Crystal & Symmetry & Theory & Remark & Result \\
\hline
In2GaAl2As5 & R3m & MACE-MPA-0 (machine-learned potential) & - & elastic constant C44 22.03 GPa \\
trigonal Cs2AgGaCl6 & P-3m1, #164 & MACE-MPA-0 (machine-learned potential) & - & elastic constant C44 1.63 GPa; Poisson's ratio (Hill average) 0.344 \\
Cs2HF & R-3m & PET-MAD-S 1.6 (machine-learned potential) & - & elastic constant C44 13.07 GPa; Poisson's ratio (Hill average) 0.257; longitudinal speed of sound in a polycrystal 2.583 km/s; transverse speed of sound in a polycrystal 1.477 km/s; elastic Debye temperature 158.5 K \\
trigonal Ga2Al2Sb3P & P3m1, #156 & PET-OMAD-S (machine-learned potential) & - & elastic constant C44 24.24 GPa; highest zone-centre vibration of the computed cell 344.2 cm⁻¹ \\
trigonal Cd3MgZn2S4Se2 & P3m1, #156 & SevenNet-0 (machine-learned potential) & - & elastic constant C44 13.29 GPa; highest zone-centre vibration of the computed cell 292.6 cm⁻¹; energy of mixing from Cd3Zn3S4Se2 and Cd3Mg3S4Se2 in the P3m1 structure 12.43 meV/atom \\
VSnH & P-6m2 & MACE-MPA-0 (machine-learned potential) & doubtful: it relaxed to a cell whose proportions differ from the given one's by over 8% & elastic constant C44 54.43 GPa; Poisson's ratio (Hill average) 0.286; longitudinal speed of sound in a polycrystal 4.957 km/s; transverse speed of sound in a polycrystal 2.711 km/s; elastic Debye temperature 383.2 K \\
WSn3S8 & R-3m & MACE-MPA-0 (machine-learned potential) & - & elastic constant C44 17.95 GPa; Poisson's ratio (Hill average) 0.242 \\
Ca2Pb3Sn2Sb & P-4m2 & PET-OMat-S (machine-learned potential) & - & elastic constant C44 14.39 GPa; highest zone-centre vibration of the computed cell 154.0 cm⁻¹; energy of mixing from Ca2Pb3Sn3 and Ca2Pb3Sb3 in the P-4m2 structure 3.462 meV/atom \\